Computed values

baddeleyite-type HfO2, W at the Hf position adjacent to Ba at the Hf position; DFT-HSE06; defect magnetic moment μ in the q = +1 state 1 Bohr magnetons; defect magnetic moment μ in the q = 0 state 0 Bohr magnetons; defect magnetic moment μ in the q = -1 state 1 Bohr magnetons; defect magnetic moment μ in the q = -2 state 2 Bohr magnetons
diamond cubic Si, Ni interstitial defect; DFT-HSE06; defect magnetic moment μ in the q = 0 state 0 Bohr magnetons
4H-SiC, H interstitial defect adjacent to a Si-on-C antisite; DFT-HSE06; defect magnetic moment μ in the q = +1 state 0 Bohr magnetons; defect magnetic moment μ in the q = -1 state 0 Bohr magnetons
wurtzite GaN in P6_3mc, native Ga interstitial adjacent to Cd at the Ga position; DFT-HSE06; defect magnetic moment μ in the q = +2 state 0 Bohr magnetons; defect magnetic moment μ in the q = 0 state 0 Bohr magnetons
wurtzite ZnO, Ga at the Zn position adjacent to Cl at the O position; DFT-HSE06; defect magnetic moment μ in the q = +2 state 0 Bohr magnetons
HfZrO4 in Pc, Ga on Hf's site next to interstitial H, an ordered alloy; DFT-HSE06; defect magnetic moment μ in the q = +1 state 1 Bohr magnetons; defect magnetic moment μ in the q = 0 state 0 Bohr magnetons; defect magnetic moment μ in the q = -2 state 0 Bohr magnetons
wurtzite AlN in P63mc, C on N's site next to Y on Al's site; DFT-HSE06 (remark: C_N–Y_Al(+4) may not be converged); defect magnetic moment μ in the q = +4 state 1 Bohr magnetons
β-Ga2O3 in C2/m, Mg on Ga's site next to a vacancy of O; DFT-HSE06; defect magnetic moment μ in the q = +1 state 0 Bohr magnetons; defect magnetic moment μ in the q = -1 state 0 Bohr magnetons
α-quartz SiO2 in P3_221, Si-site vacancy adjacent to Sn at the Si position; DFT-HSE06 (remark: Sn_Si–v_Si(0) may not be converged; Sn_Si–v_Si can rearrange into a lower defect); defect magnetic moment μ in the q = 0 state 0 Bohr magnetons
sapphire (Al2O3), Hf at the Al position adjacent to C at the Al position; DFT-HSE06; defect magnetic moment μ in the q = +2 state 0 Bohr magnetons
beta-Si3N4 in P6_3/m, C at the Si position adjacent to B at the Si position; DFT-HSE06 (remark: some electrons of B_Si–C_Si(-4) may be the host's own; B_Si–C_Si(-4) may not be converged); defect magnetic moment μ in the q = -4 state 1 Bohr magnetons
cubic GaAs, O at the As position adjacent to a Ga-on-As antisite; DFT-HSE06 (remark: another spin is within 0.1 eV); defect magnetic moment μ in the q = +1 state 0 Bohr magnetons
bixbyite In2O3 in Ia-3, Al on In's site next to Zn on In's site; DFT-HSE06 (remark: the host may rearrange around Al_In–Zn_In(+1)); defect magnetic moment μ in the q = +1 state 2 Bohr magnetons
monoclinic ZrO2 in P2_1/c, native O interstitial adjacent to Nb at the Zr position; DFT-HSE06 (remark: Nb_Zr–O_i(-3) is lower with its parts further apart; the host may rearrange around Nb_Zr–O_i(-3)); defect magnetic moment μ in the q = -3 state 2 Bohr magnetons